Calculated properties

| formula | case | functional | remark | result |
|---|---|---|---|---|
| Mo segregated at the Σ3 (111)[11̄0] symmetric tilt grain boundary in fcc Cu | one solute atom per 0.66 nm² | RPBE | only its sign in r2SCAN was checked against measurements | ΔW_sep per solute atom (Rice-Wang), solute at the most stable site of either fracture surface, negative for embrittlement 0.04 eV |
| interfacial Cu at coincident Mo(001)/TiN(001) | one solute atom per 0.79 nm², matched at 8:9 surface cells, rotated by 45°, TiN strained by -0.7% and -0.7% | PBEsol | the same calculation in r2SCAN missed its lab check; an idealized interface, with no sites tried inside the TiN | ΔW_sep per solute atom (Rice-Wang), solute on the Mo fracture surface, negative for embrittlement 0.66 eV |
| bcc Mo Σ19 (116)[11̄0] symmetric tilt grain boundary containing O | one solute atom per 0.61 nm² | RPBE | only its sign in r2SCAN was checked against measurements | ΔW_sep per solute atom (Rice-Wang), solute at the most stable site of either fracture surface, negative for embrittlement -1.52 eV |
| Si substituting for Al at the Σ5 (310)[001] symmetric tilt grain boundary in NiAl with the CsCl structure | one solute atom per 0.78 nm² | PBEsol | not checked against measurements | ΔW_sep per solute atom (Rice-Wang), solute at the most stable site of either fracture surface, negative for embrittlement -0.26 eV |
| Co at the coincidence interface of Cu(111) with N-terminated WC-type TaN(0001) | one solute atom per 0.66 nm², matched at 4:3 surface cells, rotated by 30°, TaN strained by -0.6% and -0.6% | r2SCAN | this method missed its lab check; an idealized interface, with no sites tried inside the TaN; the fracture surfaces are metastable | ΔW_sep per solute atom (Rice-Wang), solute on the Cu fracture surface, negative for embrittlement 0.41 eV; change in ideal work of separation per area, solute remaining on the Cu surface 0.10 J/m^2 |
| Si substituting for Ir at the Σ5 (310)[001] symmetric tilt grain boundary in IrAl with the CsCl structure | one solute atom per 0.85 nm² | r2SCAN | not checked against measurements | ΔW_sep per solute atom (Rice-Wang), solute at the most stable site of either fracture surface, negative for embrittlement -1.20 eV; solute-induced change in work of separation, with the solute at its most stable site on either fracture surface -0.23 J/m^2; energy to transfer the solute from a substitutional site in bulk IrAl to its most stable site on either fracture surface -3.79 eV |
| interstitial C at the coincidence interface of tetragonal WSi2(110) with Ti-terminated TiN(111) | one solute atom per 0.71 nm², matched at 4:9 surface cells, rotated by 0.2°, TiN strained by 1.2% and 0.4% | RPBE | the same calculation in r2SCAN missed its lab check; an idealized interface, with no sites tried inside the TiN; the conductor would break within itself first | Rice-Wang strengthening energy per solute atom (positive = strengthening, negative = embrittling), solute remaining on the TiN surface -1.04 eV |
| N at the (11-24)[1-100] symmetric tilt grain boundary in hcp Ru | one solute atom per 0.65 nm² | RPBE | only its sign in r2SCAN was checked against measurements | Rice-Wang change in work of separation per solute atom, solute left in its as-cleaved position (negative if embrittling) -1.11 eV |
| substitutional Cl on the Al sublattice at the L12 Al₃Sc Σ11[11̄0](113) STGB | one solute atom per 1.11 nm² | r2SCAN | not checked against measurements | ΔW_sep per solute atom (Rice-Wang), solute at the most stable site of either fracture surface, negative for embrittlement -2.49 eV; solute-induced change in work of separation, with the solute at its most stable site on either fracture surface -0.36 J/m^2; energy to transfer the solute from a substitutional site in bulk Al₃Sc to its most stable site on either fracture surface -4.02 eV |
| P substituting for Si at the coincidence interface of Si-terminated CoSi2(111) with Ti(0001) | one solute atom per 0.86 nm², matched at 7:12 surface cells, rotated by 10.9°, Ti strained by -2.2% and -2.2% | RPBE | the same calculation in r2SCAN missed its lab check; an idealized interface, with no sites tried inside the Ti; the partner has distorted; the fracture surfaces are metastable; the interface was relaxed in a higher electronic state; the conductor would break within itself first | ΔW_sep per solute atom (Rice-Wang), solute on the Ti fracture surface, negative for embrittlement -0.31 eV |
| Mn at the coincidence interface of Mo(110) with Si-terminated 3C-SiC(111) | one solute atom per 0.84 nm², matched at 6:5 surface cells, rotated by 19.5°, SiC strained by 2.3% and 0.2% | PBEsol | the same calculation in r2SCAN missed its lab check; an idealized interface, with no sites tried inside the SiC | ΔW_sep per solute atom (Rice-Wang), solute on the Mo fracture surface, negative for embrittlement -0.18 eV |
| Cl substituting for Sc at the coincidence interface of Al3Sc(111) with O-terminated α-quartz SiO2(0001) | one solute atom per 0.87 nm², matched at 3:4 surface cells, rotated by 30°, SiO2 strained by 1.7% and 1.7% | PBEsol | the same calculation in r2SCAN missed its lab check; an idealized interface, with no sites tried inside the SiO2; the partner has distorted; a lower structure may exist; the conductor would break within itself first; the fracture surfaces are metastable; the bare oxygen-rich face may have a lower form | Rice-Wang strengthening energy per solute atom (positive = strengthening, negative = embrittling), solute remaining on the Al₃Sc surface -1.05 eV |
| Zn at the Cu(111)/Ta₂N(0001) coincidence interface (trigonal Ta₂N, Ta-terminated) | one solute atom per 0.72 nm², matched at 13:9 surface cells, rotated by 13.9°, Ta2N strained by -1.2% and -1.2% | r2SCAN | this method missed its lab check; an idealized interface, with no sites tried inside the Ta2N; the conductor would break within itself first | Rice-Wang strengthening energy per solute atom (positive = strengthening, negative = embrittling), solute remaining on the Ta₂N surface 0.04 eV; change in work of separation per unit area, solute on the Ta₂N fracture surface 0.01 J/m^2 |
| interstitial C at the metastable form of the coincidence interface of IrAl(110) with O-terminated α-quartz SiO2(0001) | one solute atom per 1.27 nm², matched at 10:6 surface cells, rotated by 0°, SiO2 strained by 1.4% and -0.6% | RPBE | the same calculation in r2SCAN missed its lab check; an idealized interface, with no sites tried inside the SiO2; the partner has distorted; the clean interface may be only metastable; the conductor would break within itself first; the fracture surfaces are metastable; the bare oxygen-rich face may have a lower form | Rice-Wang strengthening energy per solute atom (positive = strengthening, negative = embrittling), solute remaining on the IrAl surface -0.09 eV |
| C in an interstice of the coincidence-type interphase boundary between (110)-oriented tetragonal MoSi₂ and (0001)-oriented, N-terminated WC-type TaN | one solute atom per 0.71 nm², matched at 4:9 surface cells, rotated by 0.1°, TaN strained by 2.8% and 2.5% | r2SCAN | this method missed its lab check; an idealized interface, with no sites tried inside the TaN; the fracture surfaces are metastable; the host has moments that may be an artifact | Rice-Wang strengthening energy per solute atom (positive = strengthening, negative = embrittling), solute remaining on the MoSi₂ surface -0.43 eV; change in work of separation per unit area, solute on the MoSi₂ fracture surface -0.10 J/m^2 |
| Ti at an Al site of the [001] Σ5 (310) symmetric tilt grain boundary in θ-CuAl₂ | one solute atom per 0.91 nm² | RPBE | not checked against measurements | Rice-Wang change in work of separation per solute atom, solute left in its as-cleaved position (negative if embrittling) 0.47 eV |
| interstitial N at the coincidence interface of Al3Sc(111) with N-terminated WC-type TaN(0001) | one solute atom per 0.87 nm², matched at 1:4 surface cells, rotated by 0°, TaN strained by -1.6% and -1.6% | PBEsol | the same calculation in r2SCAN missed its lab check; an idealized interface, with no sites tried inside the TaN; the conductor would break within itself first; the fracture surfaces are metastable | Rice-Wang strengthening energy per solute atom (positive = strengthening, negative = embrittling), solute remaining on the TaN surface 1.68 eV |
| Al-for-Si substitution at the (211) twin boundary in C11b MoSi₂ | one solute atom per 0.85 nm² | RPBE | not checked against measurements | ΔW_sep per solute atom (Rice-Wang), solute at the most stable site of either fracture surface, negative for embrittlement 0.58 eV |
| Al at the Σ9 (114)[1-10] symmetric tilt grain boundary in fcc Ir | one solute atom per 1.25 nm² | PBEsol | only its sign in r2SCAN was checked against measurements; the parted cell's thin grains changed as it relaxed | Rice-Wang change in work of separation per solute atom, solute left in its as-cleaved position (negative if embrittling) -0.31 eV |
| interstitial H at the metastable form of the coincidence interface of C54 TiSi2(001) with N-terminated wurtzite AlN(000-1) | one solute atom per 0.79 nm², matched at 4:9 surface cells, rotated by 0.1°, AlN strained by 2.5% and 1.9%, with a the shortest axis and c the longest | RPBE | the same calculation in r2SCAN missed its lab check; an idealized interface, with no sites tried inside the AlN; the clean interface may be only metastable; the conductor would break within itself first; includes a transfer of charge that parted faces wouldn't have | Rice-Wang strengthening energy per solute atom (positive = strengthening, negative = embrittling), solute remaining on the AlN surface -2.07 eV |
| interstitial N at the coincidence interface of C54 TiSi2(001) with bcc Ta(110) | one solute atom per 1.18 nm², matched at 6:15 surface cells, rotated by 10.7°, Ta strained by 1.6% and 0.2%, with a the shortest axis and c the longest | RPBE | the same calculation in r2SCAN missed its lab check; an idealized interface, with no sites tried inside the Ta; the conductor would break within itself first | ΔW_sep per solute atom (Rice-Wang), solute on the Ta fracture surface, negative for embrittlement -0.60 eV |
| Si segregated at the Σ3 (112)[11̄0] symmetric tilt grain boundary in fcc Rh | one solute atom per 0.71 nm² | PBEsol | only its sign in r2SCAN was checked against measurements | ΔW_sep per solute atom (Rice-Wang), solute at the most stable site of either fracture surface, negative for embrittlement -0.47 eV |
| Cl replacing W at the (114)[11̄0] STGB in C11b WSi₂ | one solute atom per 0.82 nm² | RPBE | not checked against measurements | ΔW_sep per solute atom (Rice-Wang), solute at the most stable site of either fracture surface, negative for embrittlement -4.95 eV |
| C at the Σ3 (111)[11̄0] symmetric tilt grain boundary of bcc W | one solute atom per 0.70 nm² | RPBE | only its sign in r2SCAN was checked against measurements | ΔW_sep per solute atom (Rice-Wang), solute at the most stable site of either fracture surface, negative for embrittlement 0.97 eV |
| N at the Ru(0001)/TiN(001) coincidence interface | one solute atom per 1.01 nm², matched at 16:11 surface cells, rotated by 4.3°, TiN strained by 3.1% and -0.2% | RPBE | the same calculation in r2SCAN missed its lab check; an idealized interface, with no sites tried inside the TiN | ΔW_sep per solute atom (Rice-Wang), solute on the Ru fracture surface, negative for embrittlement -1.87 eV |
| Mo(110)/bcc-Ta(110) (coincidence interface, interfacial solute: H) | one solute atom per 0.63 nm², matched at 9:8 surface cells, rotated by 19.5°, Ta strained by 1.1% and 1.1% | RPBE | the same calculation in r2SCAN missed its lab check; an idealized interface, with no sites tried inside the Ta; an atom of the conductor has entered the other material | ΔW_sep per solute atom (Rice-Wang), solute on the Mo fracture surface, negative for embrittlement -0.66 eV |
| Ru substituting for Si at the (131) twin boundary in C54 TiSi2 | one solute atom per 0.73 nm², with a the shortest axis and c the longest | PBEsol | not checked against measurements | Rice-Wang change in work of separation per solute atom, solute left in its as-cleaved position (negative if embrittling) 0.62 eV |
| interstitial N at the coincidence interface of NiAl(110) with two sheets of graphene | one solute atom per 1.04 nm², matched at 9:20 surface cells, rotated by 30°, graphene strained by 0.8% and -1.2% | RPBE+D4 | the same calculation in r2SCAN missed its lab check; an idealized interface, with no sites tried inside the graphene | Rice-Wang strengthening energy per solute atom (positive = strengthening, negative = embrittling), solute remaining on the NiAl surface 0.07 eV |
| Cl substituting for Si at the coincidence interface of Si-terminated NiSi2(111) with Ti-terminated TiN(111) | one solute atom per 0.88 nm², matched at 7:12 surface cells, rotated by 10.9°, TiN strained by -2.8% and -2.8% | RPBE | the same calculation in r2SCAN missed its lab check; an idealized interface, with no sites tried inside the TiN; the conductor would break within itself first | Rice-Wang strengthening energy per solute atom (positive = strengthening, negative = embrittling), solute remaining on the NiSi₂ surface -1.52 eV |
| interstitial C at the coincidence interface of Al3Sc(111) with two sheets of graphene | one solute atom per 0.87 nm², matched at 3:16 surface cells, rotated by 30°, graphene strained by 1.8% and 1.8% | r2SCAN+rVV10 | the same calculation in r2SCAN missed its lab check; an idealized interface, with no sites tried inside the graphene; may not be fully relaxed | Rice-Wang strengthening energy per solute atom (positive = strengthening, negative = embrittling), solute remaining on the Al₃Sc surface 0.01 eV; change in work of separation per unit area, solute on the Al₃Sc fracture surface 0.00 J/m^2 |
| Al substituting for Si at the coincidence interface of tetragonal MoSi2(110) with Ti-terminated TiN(111) | one solute atom per 0.71 nm², matched at 4:9 surface cells, rotated by 0.1°, TiN strained by 0.9% and 0.6% | r2SCAN | this method missed its lab check; an idealized interface, with no sites tried inside the TiN; the conductor would break within itself first | Rice-Wang strengthening energy per solute atom (positive = strengthening, negative = embrittling), solute remaining on the TiN surface 1.16 eV; change in work of separation per unit area, solute on the TiN fracture surface 0.26 J/m^2 |
| Zn substituting for Ru at the Σ3 (112)[1-10] symmetric tilt grain boundary in CsCl-type RuAl | one solute atom per 0.87 nm² | RPBE | not checked against measurements | ΔW_sep per solute atom (Rice-Wang), solute at the most stable site of either fracture surface, negative for embrittlement -1.31 eV |